SevenNet-l3i5 (machine-learned potential) run on rhombohedral RbIrSe₂ (rubidium iridium selenide) (R3m) finished: C44 = 19.44 GPa, Poisson's ratio (Hill) = 0.320, longitudinal sound speed in the polycrystalline material = 3.540 km/s, speed of sound (shear waves, polycrystal) = 1.820 km/s, elastic Debye temperature θD = 207.1 K
LAK run on tetragonal CaYSb (calcium yttrium antimonide) (P4/nmm) finished: electronic density of states near the Fermi level (within about 0.2 eV) = 0.508 states/eV per atom
DFT-PBEsol run on rhombohedral Lu₂RuNi₃ intermetallic (R-3m) finished: average volume per atom = 14.7 Å³ per atom
DFT-PBEsol run on orthorhombic Ta₂Pd₃ intermetallic (Fmmm) finished: electronic density of states near the Fermi level (within about 0.4 eV) = 0.676 states/eV per atom